| Crystal | Space group | Functional | ΔEf [eV/atom] |
|---|---|---|---|
| Bi7CoAl4O18 | P1 | r2SCAN+rVV10 | -1.9 |
| V2ZnSi3 | P1 | DFT-r2SCAN | -0.4 |
| Ca2ThTe4 | Cmmm | DFT-r2SCAN | -1.7 |
| Ti4Cu8In3Al | Pm-3m | DFT-r2SCAN | -0.2 |
| Sc4Mg3Ag3 | P4/mmm | DFT-r2SCAN | -0.2 |
| NiAs-type chromium(II) selenide | P6_3/mmc | r2SCAN+rVV10 | -0.7 |
| MnIr3 | R-3m | DFT-r2SCAN | -0.2 |
| In3SbS4 | C2/m | r2SCAN+rVV10 | -0.6 |
| SrAg3GaSe4 | C2/m | DFT-r2SCAN | -0.8 |
| MgHgZn2S4 | I-4 | DFT-r2SCAN | -0.9 |
| ScMg2Si2 | P4/mmm | DFT-r2SCAN | -0.2 |
| SiO2(NO2)(NO3) | R-3m | HSE06+D3 | -0.9 |
| MgScN | P4/nmm | DFT-r2SCAN | -1.3 |
| Pa2CrSi2 | C2/m | DFT-r2SCAN | -0.4 |
| TmB12C2 | Imma | DFT-r2SCAN | -0.3 |
| BiCu(CO3)2 | P2_12_12_1 | r2SCAN+rVV10 | -1.3 |
| OsSb2O7 | Pnna | r2SCAN+rVV10 | -1.3 |
| Be3Al2C3 | P6_3/mmc | r2SCAN+rVV10 | -0.2 |
| AgCu2O4 | I41/a | DFT-r2SCAN | -0.5 |
| CuZn2FeTe4 | I-42m | r2SCAN+rVV10 | -0.3 |
| Fe2GaAl | I4/mmm | DFT-r2SCAN | -0.1 |
| Cu2In2O5 | Pna2_1 | DFT-r2SCAN | -1.3 |
| CoPtGa2O6 | R3 | r2SCAN+U | -1.5 |
| YThAu2AlSn | P-4m2 | DFT-r2SCAN | -0.8 |
| Cu3Ga2P4 | Pm | r2SCAN+rVV10 | -0.1 |
| Cu2ZnGe2 | I41/amd | DFT-r2SCAN | 0.2 |
| LaSbTe3 | Cmcm | r2SCAN+rVV10 | -1.0 |
| Gd2Mg2O5 | Cmcm | DFT-r2SCAN | -3.2 |
| La4As3 | I-43d | r2SCAN+rVV10 | -1.6 |
| SrMn3HfN5 | Pmmn | DFT-r2SCAN | -1.0 |
| PuCmFe4 | R-3m | DFT-r2SCAN | 0.0 |
| ScGa2CrSe6 | Cm | r2SCAN+rVV10 | -1.0 |